Simulation summary

fluorite PtAl2(110) roughened by 0.5 monolayer of its own atoms on random lattice sites, mean of 2 realizations, slab cross-section 148 Å² / PBEsol+SOC + Boltzmann transport (remark: the same calculation in r2SCAN missed its lab check on pure metals) / diffuseness 1 - p of electron scattering (share of drift momentum lost, 0 if specular): 0.748 / added resistivity times thickness per surface of a thick film (averaged over current directions): 11.56 μΩ cm nm / added resistivity times thickness per surface of a thick film (current along [1-10]): 11.16 μΩ cm nm / added resistivity times thickness per surface of a thick film (current along [001]): 11.95 μΩ cm nm
O vacancy in the near-interface region of SiO2 on polar-face GaN, 6.1 Å into the amorphous SiO2 from interface 1, the Ga face, (0001), of GaN against SiO2, total charge 0, reaction: Si-Si + a free H atom → Si• + H-Si, or a bridge of H / HISS (remark: one path at one site in one model; not checked against measurements) / energy of the transition state relative to the neutral site alone and a free H atom: 0.07 eV / energy of the final state relative to the neutral site alone and a free H atom: -2.18 eV
gas-phase reaction Y(OMe)3 + H2O → Y(OH)(OMe)2 + MeOH / ωB97M-V//PBE0-D3(BJ) (remark: not checked against measurements) / Gibbs energy of reaction at 298 K and 1 bar: -2 kJ/mol / Gibbs energy of reaction at 500 K and 1 bar: -8 kJ/mol / Gibbs energy of reaction at 700 K and 1 bar: -14 kJ/mol
Zn2SnO4 (P4122) with Ce/(Ce+Zn) = 3.12% (7.7×10²⁰ cm⁻³), periodic neutral impurity centers, 4 O in the first coordination shell, pristine r2SCAN lattice vectors, non-SOC calculation / LAK on r2SCAN geometries (remark: not checked against measurements; the relaxation didn't fully converge) / mean energy of the lowest majority-spin Ce f level in the conduction band (above the valence band edge): 2.94 eV / bottom of the lowest majority-spin Ce f level in the conduction band (above the valence band edge): 2.94 eV / top of the lowest majority-spin Ce f level in the conduction band (above the valence band edge): 2.94 eV / filling of the lowest majority-spin Ce f level in the conduction band: 100 % / share on Ce of the lowest majority-spin Ce f level in the conduction band: 98 %
the gas-phase protolysis WBr5 + PH3 → W(PH2)Br4 + HBr / PBE0-D3(BJ)//ωB97X-D3(BJ) (remark: the same calculation in ωB97M-V missed its lab check on transition metals' reaction enthalpies; strong spin-orbit coupling is left out) / reaction enthalpy at 298 K: 26.4 kJ/mol
single Fe atom adsorbed on W(211) / transition-state theory on PBEsol (remark: the same calculation in r2SCAN+rVV10 missed its lab check on barriers) / rate per path of hopping in the easiest direction (25 °C): 740 s⁻¹ / rate per path of hopping in the easiest direction (100 °C): 63000 s⁻¹ / rate per path of hopping in the easiest direction (250 °C): 1e+07 s⁻¹ / rate per path of hopping in the easiest direction (400 °C): 1.7e+08 s⁻¹
AlN (aluminum nitride), N_i-Zr_Al complex, charge +1, spin 1/2, about C1 symmetry, nucleus: N with 1 N at 1.34 Å, 2 Al at 1.87 to 1.91 Å and 1 Zr at 2.16 Å, part of the defect, 1.34 Å from the atom with the most spin / PBEsol on HSE06 geometries (remark: the sign means little, as η is near 1) / quadrupole coupling eQVzz/h of ¹⁴N: -2.83 MHz
reaction Rh(acac)(cod)* → Rh(acac)* + cod* on Rh(211), acac: acetylacetonate, cod: 1,5-cyclooctadiene / harmonic transition-state theory on optB88-vdW//rev-vdW-DF2 (remark: the same calculation in rev-vdW-DF2 missed its lab check on barriers; the barrier may be too low, as DFT didn't follow the whole path; the barrier may be far too high, as the path may not begin at the reactant's lowest pose; DFT didn't follow the whole path) / log10 of the forward rate constant in s⁻¹ (200 °C): 8.6 / log10 of the forward rate constant in s⁻¹ (300 °C): 9.5 / log10 of the forward rate constant in s⁻¹ (400 °C): 10.1 / log10 of the backward rate constant in s⁻¹ (300 °C, per site at unit coverages): 3.7
interstitial La in borosilicate glass at 4 B : 15 Si, q = +3, EF = Eg/2 above the VBM, average of the lowest-energy sites of all cells / HSE06 on r2SCAN geometries (remark: not checked against measurements; the glass is a bond-switching model) / solution energy (against a free La atom): -3.97 eV
surface-fluorinated monoclinic HfO2(-111) (F areal density 18.3 nm⁻²), one impact of a neutral 5 eV O atom, incident along the surface normal, on a trajectory passing 1.14 Å from the F atom 1.0 Å above the top and 1.30 Å from the Hf atom 0.5 Å below the top, substrate at 0 K / r²SCAN (remark: not checked against measurements; one trajectory, not a mean) / lasting energy change (of the relaxed slab holding the O and whatever left it, at rest, over the untouched slab and the free projectile): -1.24 eV
AlFI–I bond-breaking step AlFI2* → AlFI* + I* on Al-terminated D023-ZrAl3(110) / RPBE//rev-vdW-DF2 (remark: this method puts whole depositions too far uphill) / reaction energy (each species adsorbed separately): -0.08 eV
reaction MoO2Cl2(g) + 5 SiH2I2(g) → MoSi2(s) + SiCl2(g) + 2 SiO(g) + 5/2 H2(g) + 5 HI(g) + 5 I(g) / ωB97M(2) with measured sublimation enthalpies and rev-vdW-DF2's formation energy of the solid (remark: the same calculation in ωB97M-V missed its lab check) / reaction enthalpy at 298 K: 12.56 eV
HfZrO4 (space group Pc), Fe on Hf's site, net spin 5 μB at charge +1 and 6 μB at charge 0 / HSE06 + one-dimensional multiphonon theory (remark: the same atoms are lower as another defect; the spin is unsure; the host also self-traps holes; such values missed their lab check badly, and real capture can be far faster) / direct multiphonon capture cross-section at 300 K (hole capture at charge 0): 8.3e-16 cm² / direct multiphonon capture cross-section at 150 K (hole capture at charge 0): 1.2e-15 cm² / direct multiphonon capture cross-section at 450 K (hole capture at charge 0): 6.9e-16 cm² / direct multiphonon capture coefficient at 300 K (hole capture at charge 0): 6.2e-09 cm³/s / activation energy of the capture cross-section near 300 K (hole capture at charge 0): -0.01 eV
Ga_Si near the Si3N4/GaN heterointerface on the polar faces, 0.8 Å into the amorphous Si3N4 from interface 2, the N face, (000-1), of GaN against Si3N4, at a site bonded to 4 N / TASK (remark: one site in one model; one charge is only metastable; the glass itself may hold the carrier; the same calculation in HSE06 missed its lab check) / transition level above valence band of GaN (0/-1): 0.35 eV
hydroxylated α-Al2O3(0001), with 15.3 bridging OH per nm², reaction O-H* + Al(iPr)3 → O-Al(iPr)2* + C3H8 (first ligand exchange), 1.37 nm² cell / rev-vdW-DF2//r2SCAN+rVV10 (remark: r2SCAN+rVV10 missed its lab check on barriers; the saddle covers only part of the step) / activation barrier (from the adsorbed state): 0.67 eV / transition-state energy (relative to the separated reactants): -0.75 eV / reverse barrier (from the adsorbed products): 2.24 eV / overall barrier (largest rise from any state to a later one, desorption included): 0.67 eV
ZnS (zinc sulphide) (space group F-43m, No. 216), under uniaxial tension along [110], all other stress components relaxed / r²SCAN / strain energy (at 30% tensile strain): 281.2 meV/atom / strain energy (at 32.5% tensile strain): 308.7 meV/atom